DFT results

Co substituting for Ni at the (110) twin boundary in MnP-type NiSi, one solute atom per 0.68 nm² by PBEsol (remark: not checked against measurements) -> solute binding energy at the most stable site relative to a substitutional site in bulk NiSi, negative if bound -0.03 eV